Task: estimate the MS2 result for Ag3Cd2Pd3 (space group Fmmm) (remark: doubtful: it includes the strain energy of another functional's geometry).
Answer: energy of mixing ΔE_mix (reference states: Ag3Cd and Pd3Cd, both in space group Pm-3m) -78.05 meV/atom